crystal; system; theory; remark; binding energy E_b of the hafnium 4f7/2 level with respect to the vacuum level of the surface without adsorbates (calibrated to one measured line) [eV]
hydroxylated (-111) face of monoclinic-phase HfO2 bearing 2.3 terminal and 2.3 bridging OH groups per square nanometer; "surface Hf atom (bonded to 6 O, and to N of the adsorbate; 1.8 Å below the adsorbate-free surface's top heavy atom; one of 2 alike) beside the adsorbed product of the step O-Hf(NEtMe)3* + O3 → O-Hf(NEtMe)2(NMeCHMe-OOOH)* (earlier: Hf(NEtMe)4 binds at O-H and loses NEtMe as HNEtMe), coverage 0.76 × 10¹⁴ cm⁻²"; HSE06 ΔSCF on r²SCAN+rVV10 geometries; "its lab check passed, but had no case like this; its calibration, in a metal, may not carry over; the product may have lower forms; less sure for a transition metal in a compound"; 21.35